Computed values

crystal	symmetry	case	functional	remark	¹¹⁵In nuclear quadrupole coupling constant [MHz]
InGaZnO4	P2/m	N on O's site next to a vacancy of O, Ga and Zn ordered in rows, charge 0, spin 1/2, on the O site with 2 Ga and 2 Zn at a mean 1.99 Å and the O site with 2 Ga and 2 Zn at a mean 2.03 Å, about C1 symmetry, nucleus: In with 6 O at 2.14 to 2.22 Å, 3.6 Å from the atom with the most spin	PBEsol on HSE06 geometries	this charge is never the stable one; the sign means little, as η is near 1	146